{"compound": "MoPd2", "space_group": "Cmcm", "system": "(100) surface plane, film thickness 16.4 Å", "method": "DFT-r2SCAN", "work function [eV]": 5.0}